| Compound | Space group | System | Functional | Defect formation energy [eV] |
|---|---|---|---|---|
| hafnium gold tin nitride Hf4AuSnN2 | P-6m2 | neutral Hf_{Sn} defect, 32-atom cell, μ_i = μ_i(pure element) | DFT-PBEsol | 0.83 |